When PbHgS2 [Pmc21] is calculated with hybrid DFT (HSE06), the conduction-band effective mass is 0.50 m₀.